Computed values

With r2SCAN, against HSE06's band edges, we obtain for V on Si's site in tetragonal SiS2 [I-42d] a defect's donor level, below the conduction-band bottom of 3.15 eV, a defect's acceptor level, above the valence-band top of 2.23 eV and a defect's deepest level, from the nearer band edge of 1.97 eV. Calculations on Ba on In's site in InGa2As3 [Cc] with r2SCAN+rVV10, against HSE06's band edges yield a defect's donor level, below the conduction-band bottom of 0.73 eV, a defect's acceptor level, above the valence-band top of 0.29 eV and a defect's deepest level, from the nearer band edge of 0.29 eV.